Simulation summary

DFT (PBEsol) gives the (100) surface of Sr2ZnSb2 (Cmc21) (6.9 Å film) an ionization potential (IP) of 3.8 eV. DFT (r2SCAN) predicts that a 2D sheet of S₃Se₃TiZr₂ has an ionization potential (IP) of 6.0 eV. vdW-DF predicts that the (001) surface of HfVO4 (P21/c) (4.9 Å film) has an ionization potential (IP) of 5.5 eV. hybrid DFT (HSE06) gives the (101) surface plane of InLaOSe₂ (No. 129) (7.8 Å thick film) an ionization potential (IP) of 4.7 eV.